Computed values

With r2SCAN, we obtain for Cl replacing Al at the coincidence interface of Al3Sc(111) with O-terminated α-quartz SiO2(0001) (one impurity atom per 0.87 nm², near-coincidence match of 3:4 surface cells, in-plane rotation 30°, misfit accommodated by straining SiO2 1.7% and 1.7%) (remark: this method missed its lab check; an idealized interface, with no sites tried inside the SiO2; the partner has distorted; a lower structure may exist; a lower, rearranged form isn't counted; the conductor would break within itself first; the fracture surfaces are metastable; the bare oxygen-rich face may have a lower form) a Δ(2γ_int) per solute atom in the Rice-Wang model, solute on the Al3Sc fracture surface (negative = embrittling) of -0.27 eV and a shift in the work of separation per unit interface area due to segregation, for cleavage leaving the solute on Al3Sc of -0.05 J/m2. Calculations on a Cp overlayer on the mixed Al/Rh-terminated (110) face of RhAl (1.01 nm² surface supercell) with optB88-vdW//rev-vdW-DF2 (remark: not checked against measurements; at best metastable in rev-vdW-DF2; a forced packing, past saturation; lies above a mixture of thinner and denser layers in rev-vdW-DF2) yield an average formation energy per adsorbate at a coverage of 4.9 nm⁻², relative to gas-phase CH4 and H2 of 5.95 eV.